Simulation summary

Within r²SCAN+U, CsCr3O8 in P-3m1 is found to have a calculated smallest direct gap of 2.10 eV.

Within r²SCAN, P2O5 in C2221 is found to have a calculated smallest direct gap of 6.13 eV.

Within r²SCAN, Ga2TaO5 in P-1 is found to have a calculated smallest direct gap of 3.77 eV.

Within HSE06, Li24Zr6O19(O2)5 in P1 is found to have a calculated smallest direct gap of 4.30 eV.

Co2HfSnO6 in I4122 was studied in r²SCAN+U+rVV10, where its calculated smallest direct gap equals 2.05 eV.

Within r²SCAN+U, CuCoScF7 in P-1 is found to have a calculated smallest direct gap of 1.55 eV.

Within HSE06, Cd4MnFe4Al6S20 in R-3m is found to have a calculated smallest direct gap of 1.09 eV.

MnHfN2 in Pna21 was studied in HSE06, where its calculated smallest direct gap equals 3.22 eV.